Relaxed structures from a DFT study of AlH2(Me-amd) adsorbed on Al-terminated NiAl(100)

They can include metastable forms and reference structures, such as a clean host or a free molecule. Learned potentials proposed many of the starting structures, and made any amorphous part.

A slab (Al49C4H11N2Ni36), relaxed in rev-vdW-DF2 with the first 48 atoms held:
102
Lattice="10.3862 0 0 -3.9947 9.5872 0 0 0 27.5" pbc="T T F"
Al 1.997 0.4 6
Al 5.992 1.198 6
Al -0.399 1.997 6
Al 3.595 2.796 6
Al 7.59 3.595 6
Al 1.198 4.394 6
Al 5.193 5.193 6
Al -1.198 5.992 6
Al 2.796 6.791 6
Al 6.791 7.59 6
Al 0.399 8.389 6
Al 4.394 9.188 6
Ni 0 0 7.44
Ni 3.995 0.799 7.44
Ni 7.989 1.598 7.44
Ni 1.598 2.397 7.44
Ni 5.593 3.196 7.44
Ni -0.799 3.995 7.44
Ni 3.196 4.794 7.44
Ni 7.19 5.593 7.44
Ni 0.799 6.392 7.44
Ni 4.794 7.19 7.44
Ni -1.598 7.989 7.44
Ni 2.397 8.788 7.44
Al 1.997 0.4 8.881
Al 5.992 1.198 8.881
Al -0.399 1.997 8.881
Al 3.595 2.796 8.881
Al 7.59 3.595 8.881
Al 1.198 4.394 8.881
Al 5.193 5.193 8.881
Al -1.198 5.992 8.881
Al 2.796 6.791 8.881
Al 6.791 7.59 8.881
Al 0.399 8.389 8.881
Al 4.394 9.188 8.881
Ni 0 0 10.321
Ni 3.995 0.799 10.321
Ni 7.989 1.598 10.321
Ni 1.598 2.397 10.321
Ni 5.593 3.196 10.321
Ni -0.799 3.995 10.321
Ni 3.196 4.794 10.321
Ni 7.19 5.593 10.321
Ni 0.799 6.392 10.321
Ni 4.794 7.19 10.321
Ni -1.598 7.989 10.321
Ni 2.397 8.788 10.321
Al -0.358 2.022 11.721
Al 1.198 4.377 11.738
Al 2.794 6.786 11.729
Al 4.389 9.167 11.735
Al 2.019 0.392 11.777
Al 5.977 1.201 11.765
Al 3.631 2.785 11.786
Al 7.581 3.644 11.78
Al 5.218 5.186 11.789
Al -1.24 6.004 11.784
Al 6.778 7.565 11.812
Al 0.36 8.392 11.77
Ni 8.044 1.615 13.029
Ni 3.197 4.806 13.147
Ni 0.786 6.364 13.125
Ni -0.01 0.035 13.174
Ni 4.748 7.194 13.236
Ni 2.364 8.758 13.187
Ni 1.665 2.386 13.277
Ni 5.679 3.182 13.343
Ni -0.81 4.021 13.254
Ni -1.696 7.984 13.33
Ni 4.022 0.787 13.351
Ni 7.165 5.584 13.443
Al -0.365 2.025 14.517
Al 1.229 4.423 14.537
Al 2.009 0.4 14.641
Al 6.064 1.139 14.609
Al 3.634 2.849 14.629
Al -1.161 5.995 14.644
Al 2.753 6.775 14.571
Al 0.397 8.307 14.591
Al 4.338 9.261 14.566
Al 7.675 3.461 14.719
Al 5.119 5.192 14.65
Al 6.637 7.647 14.767
N 7.396 0.781 16.047
H 1.63 0.5 16.321
N 9.596 1.8 16.43
C 8.084 2.088 16.378
Al 6.378 9.533 16.719
H 2.652 8.583 16.899
H -0.301 3.778 17.102
H 1.023 2.595 17.192
C 3.024 9.562 17.239
C -0.061 2.725 17.333
H 6.446 2.776 17.588
C 7.541 2.683 17.675
H 6.218 0.453 17.825
H 7.929 3.697 17.839
H 3.887 9.385 17.905
H 6.436 9.317 18.308
H -0.296 2.528 18.39
H 7.763 2.084 18.576

A slab (Al49C4H11N2Ni36), relaxed in rev-vdW-DF2 with the first 48 atoms held:
102
Lattice="10.3862 0 0 -3.9947 9.5872 0 0 0 27.5" pbc="T T F"
Al 1.997 0.4 6
Al 5.992 1.198 6
Al -0.399 1.997 6
Al 3.595 2.796 6
Al 7.59 3.595 6
Al 1.198 4.394 6
Al 5.193 5.193 6
Al -1.198 5.992 6
Al 2.796 6.791 6
Al 6.791 7.59 6
Al 0.399 8.389 6
Al 4.394 9.188 6
Ni 0 0 7.44
Ni 3.995 0.799 7.44
Ni 7.989 1.598 7.44
Ni 1.598 2.397 7.44
Ni 5.593 3.196 7.44
Ni -0.799 3.995 7.44
Ni 3.196 4.794 7.44
Ni 7.19 5.593 7.44
Ni 0.799 6.392 7.44
Ni 4.794 7.19 7.44
Ni -1.598 7.989 7.44
Ni 2.397 8.788 7.44
Al 1.997 0.4 8.881
Al 5.992 1.198 8.881
Al -0.399 1.997 8.881
Al 3.595 2.796 8.881
Al 7.59 3.595 8.881
Al 1.198 4.394 8.881
Al 5.193 5.193 8.881
Al -1.198 5.992 8.881
Al 2.796 6.791 8.881
Al 6.791 7.59 8.881
Al 0.399 8.389 8.881
Al 4.394 9.188 8.881
Ni 0 0 10.321
Ni 3.995 0.799 10.321
Ni 7.989 1.598 10.321
Ni 1.598 2.397 10.321
Ni 5.593 3.196 10.321
Ni -0.799 3.995 10.321
Ni 3.196 4.794 10.321
Ni 7.19 5.593 10.321
Ni 0.799 6.392 10.321
Ni 4.794 7.19 10.321
Ni -1.598 7.989 10.321
Ni 2.397 8.788 10.321
Al -0.382 2.004 11.74
Al 1.188 4.401 11.734
Al 6.782 7.58 11.749
Al 2.028 0.42 11.763
Al 5.982 1.171 11.793
Al 3.608 2.781 11.771
Al 7.575 3.589 11.764
Al 5.192 5.184 11.763
Al -1.198 6.009 11.77
Al 2.784 6.806 11.773
Al 0.412 8.418 11.806
Al 4.38 9.162 11.756
Ni 0.024 0.008 13.127
Ni 8.028 1.563 13.146
Ni -0.825 3.992 13.193
Ni 3.179 4.785 13.192
Ni 7.178 5.588 13.231
Ni -1.624 8.031 13.187
Ni 1.631 2.406 13.271
Ni 5.578 3.18 13.286
Ni 0.801 6.436 13.306
Ni 4.771 7.158 13.256
Ni 3.992 0.868 13.377
Ni 2.422 8.722 13.382
Al 1.116 4.391 14.486
Al 1.952 0.407 14.639
Al 6.077 1.195 14.612
Al -0.406 1.965 14.576
Al 7.634 3.554 14.61
Al 5.252 5.196 14.614
Al -1.254 6.022 14.597
Al 6.787 7.629 14.581
Al 4.472 9.193 14.582
Al 3.592 2.903 14.705
Al 2.836 6.686 14.702
Al 0.348 8.405 14.658
H 0.862 4.32 16.204
C 4.472 5.047 16.495
N 3.735 3.656 16.576
N 3.262 6.053 16.575
Al 2.178 4.594 17.172
H 5.324 2.392 17.278
H 4.251 7.832 17.264
H 3.674 1.755 17.479
C 4.287 2.668 17.538
C 3.4 7.181 17.532
H 2.485 7.79 17.475
H 6.267 4.505 17.553
C 5.454 5.241 17.637
H 5.926 6.232 17.553
H 4.266 3.028 18.578
H 5.015 5.154 18.646
H 3.523 6.844 18.573
H 1.75 4.516 18.7

A slab (Al49C4H11N2Ni36), relaxed in rev-vdW-DF2 with the first 48 atoms held:
102
Lattice="10.3862 0 0 -3.9947 9.5872 0 0 0 27.5" pbc="T T F"
Al 1.997 0.4 6
Al 5.992 1.198 6
Al -0.399 1.997 6
Al 3.595 2.796 6
Al 7.59 3.595 6
Al 1.198 4.394 6
Al 5.193 5.193 6
Al -1.198 5.992 6
Al 2.796 6.791 6
Al 6.791 7.59 6
Al 0.399 8.389 6
Al 4.394 9.188 6
Ni 0 0 7.44
Ni 3.995 0.799 7.44
Ni 7.989 1.598 7.44
Ni 1.598 2.397 7.44
Ni 5.593 3.196 7.44
Ni -0.799 3.995 7.44
Ni 3.196 4.794 7.44
Ni 7.19 5.593 7.44
Ni 0.799 6.392 7.44
Ni 4.794 7.19 7.44
Ni -1.598 7.989 7.44
Ni 2.397 8.788 7.44
Al 1.997 0.4 8.881
Al 5.992 1.198 8.881
Al -0.399 1.997 8.881
Al 3.595 2.796 8.881
Al 7.59 3.595 8.881
Al 1.198 4.394 8.881
Al 5.193 5.193 8.881
Al -1.198 5.992 8.881
Al 2.796 6.791 8.881
Al 6.791 7.59 8.881
Al 0.399 8.389 8.881
Al 4.394 9.188 8.881
Ni 0 0 10.321
Ni 3.995 0.799 10.321
Ni 7.989 1.598 10.321
Ni 1.598 2.397 10.321
Ni 5.593 3.196 10.321
Ni -0.799 3.995 10.321
Ni 3.196 4.794 10.321
Ni 7.19 5.593 10.321
Ni 0.799 6.392 10.321
Ni 4.794 7.19 10.321
Ni -1.598 7.989 10.321
Ni 2.397 8.788 10.321
Al 1.996 0.387 11.732
Al 3.607 2.793 11.737
Al 5.183 5.171 11.729
Al 6.833 7.602 11.726
Al 6.019 1.199 11.8
Al -0.44 2.005 11.786
Al 7.583 3.562 11.797
Al 1.162 4.398 11.761
Al -1.186 5.982 11.807
Al 2.777 6.795 11.761
Al 0.438 8.38 11.776
Al 4.381 9.245 11.78
Ni 4.834 7.229 13.012
Ni 3.998 0.805 13.143
Ni 1.589 2.377 13.121
Ni 3.155 4.77 13.17
Ni 7.158 5.58 13.198
Ni -1.536 7.994 13.229
Ni -0.002 0.004 13.254
Ni 5.57 3.212 13.315
Ni -0.869 3.995 13.317
Ni 0.817 6.382 13.328
Ni 2.473 8.761 13.348
Ni 7.969 1.582 13.46
Al 2.035 0.43 14.526
Al 5.112 5.313 14.516
Al 6.858 7.583 14.523
Al -0.345 1.99 14.63
Al 3.549 2.788 14.569
Al 1.199 4.325 14.593
Al 2.859 6.724 14.619
Al 0.419 8.428 14.628
Al 5.916 1.178 14.651
Al 7.521 3.662 14.715
Al -1.156 6.029 14.747
Al 4.482 9.042 14.723
N 4.237 6.353 16.039
H 7.168 4.093 16.356
N 6.409 7.443 16.432
C 4.892 7.671 16.382
Al 7.609 5.807 16.766
H 3.584 4.523 16.88
H -3.575 9.468 17.021
C 3.94 5.506 17.225
H -2.203 8.347 17.175
C -3.297 8.435 17.302
H 3.225 8.282 17.596
C 4.322 8.238 17.682
H 4.843 5.347 17.839
H 3.153 5.942 17.859
H 4.666 9.266 17.853
H 7.625 5.611 18.357
H 6.855 8.274 18.365
H 4.572 7.643 18.578

A slab (Al49C4H11N2Ni36), relaxed in rev-vdW-DF2 with the first 48 atoms held:
102
Lattice="10.3862 0 0 -3.9947 9.5872 0 0 0 27.5" pbc="T T F"
Al 1.997 0.4 6
Al 5.992 1.198 6
Al -0.399 1.997 6
Al 3.595 2.796 6
Al 7.59 3.595 6
Al 1.198 4.394 6
Al 5.193 5.193 6
Al -1.198 5.992 6
Al 2.796 6.791 6
Al 6.791 7.59 6
Al 0.399 8.389 6
Al 4.394 9.188 6
Ni 0 0 7.44
Ni 3.995 0.799 7.44
Ni 7.989 1.598 7.44
Ni 1.598 2.397 7.44
Ni 5.593 3.196 7.44
Ni -0.799 3.995 7.44
Ni 3.196 4.794 7.44
Ni 7.19 5.593 7.44
Ni 0.799 6.392 7.44
Ni 4.794 7.19 7.44
Ni -1.598 7.989 7.44
Ni 2.397 8.788 7.44
Al 1.997 0.4 8.881
Al 5.992 1.198 8.881
Al -0.399 1.997 8.881
Al 3.595 2.796 8.881
Al 7.59 3.595 8.881
Al 1.198 4.394 8.881
Al 5.193 5.193 8.881
Al -1.198 5.992 8.881
Al 2.796 6.791 8.881
Al 6.791 7.59 8.881
Al 0.399 8.389 8.881
Al 4.394 9.188 8.881
Ni 0 0 10.321
Ni 3.995 0.799 10.321
Ni 7.989 1.598 10.321
Ni 1.598 2.397 10.321
Ni 5.593 3.196 10.321
Ni -0.799 3.995 10.321
Ni 3.196 4.794 10.321
Ni 7.19 5.593 10.321
Ni 0.799 6.392 10.321
Ni 4.794 7.19 10.321
Ni -1.598 7.989 10.321
Ni 2.397 8.788 10.321
Al 3.576 2.786 11.739
Al 5.186 5.21 11.737
Al -1.193 5.964 11.743
Al 6.746 7.613 11.746
Al 0.417 8.384 11.738
Al 1.968 0.425 11.778
Al 6.046 1.191 11.761
Al -0.389 1.996 11.83
Al 7.629 3.566 11.775
Al 1.174 4.387 11.782
Al 2.772 6.795 11.775
Al 4.417 9.212 11.819
Ni -1.623 7.97 13.026
Ni 5.588 3.21 13.097
Ni 3.181 4.765 13.145
Ni 4.065 0.794 13.168
Ni 7.201 5.568 13.193
Ni 1.608 2.414 13.316
Ni 0.736 6.403 13.291
Ni 4.722 7.181 13.269
Ni 2.365 8.778 13.294
Ni 8.088 1.602 13.399
Ni -0.812 4.08 13.353
Ni 0.009 0.087 13.604
Al 5.155 5.139 14.542
Al 6.781 7.472 14.5
Al 2.204 0.319 14.593
Al 5.987 1.274 14.582
Al 3.647 2.796 14.581
Al 7.503 3.637 14.625
Al 2.766 6.716 14.646
Al 0.38 8.395 14.601
Al 1.263 4.441 14.656
Al -1.263 6.111 14.675
Al 4.273 9.122 14.681
Al -0.369 2.207 14.775
N -0.908 8.708 16.07
Al -3.917 9.537 16.135
C -1.646 7.421 16.372
H 4.798 9.14 16.413
H -0.278 1.664 16.487
N -3.151 7.73 16.462
H 3.872 0.869 16.956
H 6.663 5.8 17.197
H 5.418 7.06 17.308
C -0.53 9.485 17.275
C 6.495 6.87 17.413
H -0.013 6.64 17.524
C -1.102 6.764 17.638
H -1.522 5.758 17.775
H 2.586 0.097 17.915
H 0.239 8.973 17.875
H 6.788 7.071 18.455
H -1.285 7.34 18.563

A slab (Al49C4H11N2Ni36), relaxed in rev-vdW-DF2 with the first 48 atoms held:
102
Lattice="10.3862 0 0 -3.9947 9.5872 0 0 0 27.5" pbc="T T F"
Al 1.997 0.4 6
Al 5.992 1.198 6
Al -0.399 1.997 6
Al 3.595 2.796 6
Al 7.59 3.595 6
Al 1.198 4.394 6
Al 5.193 5.193 6
Al -1.198 5.992 6
Al 2.796 6.791 6
Al 6.791 7.59 6
Al 0.399 8.389 6
Al 4.394 9.188 6
Ni 0 0 7.44
Ni 3.995 0.799 7.44
Ni 7.989 1.598 7.44
Ni 1.598 2.397 7.44
Ni 5.593 3.196 7.44
Ni -0.799 3.995 7.44
Ni 3.196 4.794 7.44
Ni 7.19 5.593 7.44
Ni 0.799 6.392 7.44
Ni 4.794 7.19 7.44
Ni -1.598 7.989 7.44
Ni 2.397 8.788 7.44
Al 1.997 0.4 8.881
Al 5.992 1.198 8.881
Al -0.399 1.997 8.881
Al 3.595 2.796 8.881
Al 7.59 3.595 8.881
Al 1.198 4.394 8.881
Al 5.193 5.193 8.881
Al -1.198 5.992 8.881
Al 2.796 6.791 8.881
Al 6.791 7.59 8.881
Al 0.399 8.389 8.881
Al 4.394 9.188 8.881
Ni 0 0 10.321
Ni 3.995 0.799 10.321
Ni 7.989 1.598 10.321
Ni 1.598 2.397 10.321
Ni 5.593 3.196 10.321
Ni -0.799 3.995 10.321
Ni 3.196 4.794 10.321
Ni 7.19 5.593 10.321
Ni 0.799 6.392 10.321
Ni 4.794 7.19 10.321
Ni -1.598 7.989 10.321
Ni 2.397 8.788 10.321
Al 2.02 0.409 11.745
Al -1.208 5.972 11.747
Al 6.781 7.562 11.744
Al 5.999 1.191 11.775
Al -0.412 1.995 11.769
Al 3.597 2.795 11.753
Al 7.591 3.595 11.765
Al 1.184 4.391 11.761
Al 5.191 5.2 11.788
Al 2.803 6.819 11.775
Al 0.42 8.413 11.761
Al 4.38 9.189 11.788
Ni -1.603 7.987 13.123
Ni -3.957 9.541 13.133
Ni 1.585 2.385 13.203
Ni 5.587 3.197 13.234
Ni 3.186 4.811 13.22
Ni 0.795 6.409 13.155
Ni 4.034 0.82 13.316
Ni 7.973 1.63 13.296
Ni -0.828 3.969 13.292
Ni 7.181 5.564 13.277
Ni 4.794 7.199 13.272
Ni 2.409 8.825 13.352
Al -1.184 6.047 14.541
Al 1.989 0.357 14.577
Al -0.346 1.926 14.607
Al 3.512 2.82 14.565
Al 1.167 4.42 14.58
Al 2.769 6.782 14.633
Al 6.825 7.594 14.598
Al 0.358 8.358 14.584
Al 4.471 9.205 14.645
Al 6.006 1.254 14.661
Al 7.589 3.631 14.665
Al 5.181 5.231 14.708
H 3.551 2.821 16.284
N 7.702 3.336 16.648
N 6.017 1.756 16.663
Al 5.037 3.66 16.747
H 4.309 0.6 17.043
H -1.687 5.131 17.032
C 7.196 2.245 17.211
H -0.682 3.693 17.317
C -1.701 4.102 17.423
C 5.308 0.742 17.478
H 1.83 9.355 17.457
C 7.778 1.639 18.449
H 4.975 3.742 18.355
H 7.624 0.554 18.451
H 5.188 1.082 18.518
H 8.854 1.84 18.508
H 8.405 4.144 18.486
H 7.295 2.051 19.352

A slab (Al49C4H11N2Ni36), relaxed in rev-vdW-DF2 with the first 48 atoms held:
102
Lattice="10.3862 0 0 -3.9947 9.5872 0 0 0 27.5" pbc="T T F"
Al 1.997 0.4 6
Al 5.992 1.198 6
Al -0.399 1.997 6
Al 3.595 2.796 6
Al 7.59 3.595 6
Al 1.198 4.394 6
Al 5.193 5.193 6
Al -1.198 5.992 6
Al 2.796 6.791 6
Al 6.791 7.59 6
Al 0.399 8.389 6
Al 4.394 9.188 6
Ni 0 0 7.44
Ni 3.995 0.799 7.44
Ni 7.989 1.598 7.44
Ni 1.598 2.397 7.44
Ni 5.593 3.196 7.44
Ni -0.799 3.995 7.44
Ni 3.196 4.794 7.44
Ni 7.19 5.593 7.44
Ni 0.799 6.392 7.44
Ni 4.794 7.19 7.44
Ni -1.598 7.989 7.44
Ni 2.397 8.788 7.44
Al 1.997 0.4 8.881
Al 5.992 1.198 8.881
Al -0.399 1.997 8.881
Al 3.595 2.796 8.881
Al 7.59 3.595 8.881
Al 1.198 4.394 8.881
Al 5.193 5.193 8.881
Al -1.198 5.992 8.881
Al 2.796 6.791 8.881
Al 6.791 7.59 8.881
Al 0.399 8.389 8.881
Al 4.394 9.188 8.881
Ni 0 0 10.321
Ni 3.995 0.799 10.321
Ni 7.989 1.598 10.321
Ni 1.598 2.397 10.321
Ni 5.593 3.196 10.321
Ni -0.799 3.995 10.321
Ni 3.196 4.794 10.321
Ni 7.19 5.593 10.321
Ni 0.799 6.392 10.321
Ni 4.794 7.19 10.321
Ni -1.598 7.989 10.321
Ni 2.397 8.788 10.321
Al -0.376 2.005 11.746
Al 3.606 2.784 11.747
Al 1.167 4.386 11.741
Al 2.801 6.828 11.738
Al 2.005 0.392 11.776
Al 5.997 1.195 11.763
Al 7.598 3.614 11.774
Al 5.228 5.21 11.769
Al -1.238 5.983 11.813
Al 6.78 7.562 11.796
Al 0.385 8.408 11.762
Al 4.393 9.157 11.759
Ni 3.168 4.825 13.026
Ni 8.046 1.581 13.125
Ni 1.639 2.409 13.245
Ni 5.6 3.216 13.204
Ni 0.792 6.402 13.165
Ni 6.374 9.583 13.174
Ni 4.018 0.834 13.308
Ni -0.787 3.993 13.272
Ni -1.612 7.965 13.266
Ni 2.38 8.79 13.274
Ni 7.149 5.561 13.447
Ni 4.775 7.137 13.361
Al 1.956 0.412 14.605
Al 6.071 1.232 14.585
Al -0.387 1.977 14.584
Al 3.612 2.83 14.598
Al 7.606 3.509 14.62
Al 1.25 4.381 14.588
Al 2.733 6.783 14.59
Al 0.365 8.424 14.589
Al 4.395 9.212 14.592
Al 5.018 5.105 14.653
Al 6.782 7.629 14.653
Al -1.161 5.946 14.764
N 3.844 4.157 16.076
C 2.418 4.673 16.328
H 0.571 8.32 16.283
N 2.358 6.181 16.446
Al 0.422 6.629 16.748
H 5.599 3.405 16.977
C 4.597 3.739 17.29
H 4.28 6.639 17.291
H 1.853 2.88 17.412
C 1.81 3.974 17.544
C 3.209 6.786 17.507
H 3.025 7.871 17.536
H 0.741 4.226 17.643
H 4.117 2.893 17.807
H 4.722 4.563 18.007
H 0.204 6.769 18.329
H 2.297 4.222 18.503
H 2.973 6.373 18.5
